Tl2CaS2 (#164)
functional: DFT-r2SCAN
formation energy per atom: -1.24 eV per atom

PbFe2V2O8F2 (#12)
functional: r²SCAN+U
theoretical band gap: 2.26 eV